Al4NP3 in R3m / r2SCAN meta-GGA / hole effective mass (harmonic mean over directions) 0.407 m_0
GeSiO4 in Pmn21, +1.5% shear strain between [001] and [100] / PBE+D3 / hole effective mass (harmonic mean over directions) 1.331 m_0
Cs2TiBrI5 in I4mm / DFT (PBEsol) (remark: doubtful) / hole effective mass (harmonic mean over directions) 0.737 m_0
LaYBr3Cl3 in P-6, +2.25% biaxial (0001) strain at constant perpendicular cell length / DFT-LDA (remark: doubtful) / hole effective mass (harmonic mean over directions) 1.053 m_0
W3MoS8 in Imm2, +2% biaxial (010) strain at constant perpendicular cell length / DFT (PBE) / hole effective mass (harmonic mean over directions) 0.603 m_0
lutetium niobate in Pmc2_1 / DFT (PBE) (remark: doubtful) / hole effective mass (harmonic mean over directions) 3.823 m_0
aluminum tantalate in Cmc2_1, +1.5% (001) biaxial strain / DFT (PBEsol) (remark: doubtful) / hole effective mass (harmonic mean over directions) 1.137 m_0
ScInGa2O6 in R3, +0.75% (0001) biaxial strain / DFT (PBE) (remark: doubtful) / hole effective mass (harmonic mean over directions) 2.124 m_0
InAlPAs in R3m / DFT (PBEsol) / hole effective mass (harmonic mean over directions) 0.153 m_0
NaAgIBr in R3m / DFT (PBEsol) / hole effective mass (harmonic mean over directions) 0.781 m_0
LaYScAlO6 in R3, +2.4% (10-10) biaxial strain / SCAN (remark: doubtful) / hole effective mass (harmonic mean over directions) 1.773 m_0
BaSrZr2O6 in P4/mmm, -4.5% (001) biaxial strain / DFT-LDA (remark: doubtful) / hole effective mass (harmonic mean over directions) 1.171 m_0
carbon in Fd-3m, -1% (001) biaxial strain / GFN1-xTB (tight binding) / hole effective mass (harmonic mean over directions) 0.417 m_0 / E(ε) − E(0) 4.259 meV atom⁻¹ / avg. in-plane stress (+ = tension) -12.44 GPa [observed: unstrained C (diamond, Fd-3m): hole mass 0.75 m_e (298 K)]
LaYAl2S6 in R32 / vdW-DF-cx / hole effective mass (harmonic mean over directions) 0.444 m_0
alpha-LiGaO2 in R-3m, +1.2% uniaxial strain along [11-20] / WC (remark: doubtful) / hole effective mass (harmonic mean over directions) 1.560 m_0
TaNbSb2O10 in Pm, -2.4% (001) biaxial strain / vdW-DF-C09 (remark: doubtful) / hole effective mass (harmonic mean over directions) 2.268 m_0